DFT results

Calculations on B diffusion along the coincidence interface of Mo(001) with TiN(001) (matched at 8:9 surface cells, rotated by 45°, TiN strained by -0.7% and -0.7%) with DFT-PBEsol (remark: the same calculation in r2SCAN missed its lab check; an idealized interface) yield an energy of substitutional B above the most favourable B configuration there of 0.00 eV and an E(B_i) − E(most stable B state there) of 0.08 eV.